Calculated properties

At the r²SCAN with HSE06 band edges level, a rhodium monotelluride/zinc selenide (001) Schottky junction (remark: this method failed its lab check) shows an electron barrier of 1.79 eV and a hole barrier of 0.50 eV.
At the r²SCAN with HSE06 band edges level, a Pt3Si/In2AsP (001) Schottky junction (remark: this method failed its lab check) shows an electron barrier of 0.13 eV and a hole barrier of 0.62 eV.
At the r²SCAN+rVV10 with HSE06 band edges level, the CsCl-type YAg (100)/spinel zinc chromite (100) interface (remark: this method failed a lab check: a barrier's change between two metals on one substrate) shows an electron barrier of 1.74 eV and a hole barrier of 2.51 eV.
According to r²SCAN+rVV10 with HSE06 band edges, the orthorhombic perovskite SrNbO3 (010)/cubic barium oxide (100) interface (remark: this method failed a lab check: a barrier's change between two metals on one substrate) has an electron barrier of -0.02 eV and a hole barrier of 3.24 eV.
According to DFT (r2SCAN), Te impurity on the N site at the Pt(311)/GaN(10-10) interface (2.02×10¹⁴ per cm²) (remark: a lone dopant may differ; an idealized interface; this method failed its lab check on Si and Ge) has an electron barrier of 1.16 eV and a hole barrier of 1.20 eV.
At the r²SCAN with HSE06 band edges level, Pt2Si on Si(001) shows an electron barrier of 0.57 eV and a hole barrier of 0.55 eV. In experiments on Pt2Si on Si, the Schottky barrier for electrons is 0.78 eV.
According to r²SCAN+rVV10 with HSE06 band edges, the α-Ti3SiC2 (0001)/rhombohedral KNdS2 (0001) interface (remark: this method failed a lab check: a barrier's change between two metals on one substrate; 4f levels left out) has an electron barrier of 2.77 eV and a hole barrier of 0.31 eV.
At the r²SCAN with HSE06 band edges level, a V3Ge/zinc telluride (001) Schottky junction (remark: this method failed its lab check) shows an electron barrier of 1.77 eV and a hole barrier of 0.19 eV.
According to r²SCAN+rVV10 with HSE06 band edges, Cmcm CaTi2O4(001) on Fdd2 Au2O3(100) (remark: this method failed a lab check: a barrier's change between two metals on one substrate) has an electron barrier of 1.14 eV and a hole barrier of 1.36 eV.
According to r²SCAN+rVV10 with HSE06 band edges, the hexagonal magnesium (10-10)/trigonal SrMg2As2 (10-11) interface (remark: this method failed a lab check: a barrier's change between two metals on one substrate) has an electron barrier of 0.59 eV and a hole barrier of 1.27 eV.
At the r²SCAN with HSE06 band edges level, TaB2 on F-terminated diamond(001) (remark: this method failed its lab check) shows an electron barrier of 2.13 eV and a hole barrier of 3.17 eV.
According to r²SCAN with HSE06 band edges, a TiPt3/zinc selenide (001) Schottky junction (remark: this method failed its lab check) has an electron barrier of 1.24 eV and a hole barrier of 1.05 eV.
At the r²SCAN with HSE06 band edges level, Er3Si5 on Si(110), with segregated Ir (remark: this method failed its lab check; 4f levels left out) shows an electron barrier of 0.71 eV and a hole barrier of 0.41 eV.
At the r²SCAN with HSE06 band edges level, ZrSi on AlGaAs2(001) (remark: this method failed a lab check: a barrier's change between two contacts on one III–V crystal; this method failed a lab check: a barrier's change between two nitrides or other such compounds on Si or Ge) shows an electron barrier of 0.94 eV and a hole barrier of 0.80 eV.
At the r²SCAN+rVV10 with HSE06 band edges level, tin (100) deposited on yttrium disilicate (111) (thortveitite type) shows an electron barrier of 2.59 eV.
At the r²SCAN with HSE06 band edges level, a HfPt3/AlGaN2 (000-1) Schottky junction (remark: this method failed its lab check) shows an electron barrier of 2.43 eV and a hole barrier of 1.76 eV.
According to r²SCAN with HSE06 band edges, a MgRh/3C-SiC (100) Schottky junction (remark: this method failed its lab check) has an electron barrier of 1.20 eV and a hole barrier of 1.02 eV.
According to r²SCAN with hybrid band edges, amorphous Ti0.7Hf0.3O2 on InP (remark: a learned potential made the glass; this method failed its lab check) has an electron barrier of 1.465 eV and a hole barrier of 2.123 eV.
According to r²SCAN with HSE06 band edges, an YAu/AlGaN2 (0001) Schottky junction (remark: this method failed its lab check) has an electron barrier of 2.21 eV and a hole barrier of 1.97 eV.
At the r²SCAN+rVV10 with HSE06 band edges level, the cubic TiRu (100)/cubic rubidium bromide (100) interface (remark: this method failed a lab check: a barrier's change between two metals on one substrate) shows an electron barrier of 0.95 eV and a hole barrier of 4.41 eV.
According to r²SCAN with HSE06 band edges, a Ti3Cu4/SiGe (110) Schottky junction (remark: this method failed its lab check) has an electron barrier of 0.55 eV and a hole barrier of 0.48 eV.
At the r²SCAN+rVV10 with HSE06 band edges level, C2/m CuAl(11-2) on R-3m RbSmSe2(10-14) (remark: this method failed a lab check: a barrier's change between two metals on one substrate; 4f levels left out) shows an electron barrier of 0.79 eV and a hole barrier of 1.72 eV.
According to r²SCAN+rVV10 with HSE06 band edges, P63/mmc Nb2AlC(0001) on I-42d SiO2(001) (remark: this method failed a lab check: a barrier's change between two metals on one substrate) has an electron barrier of 3.11 eV and a hole barrier of 4.72 eV.
According to r²SCAN with HSE06 band edges, a Nb3Ga/In2AsP (001) Schottky junction (remark: this method failed its lab check) has an electron barrier of 0.01 eV and a hole barrier of 0.74 eV.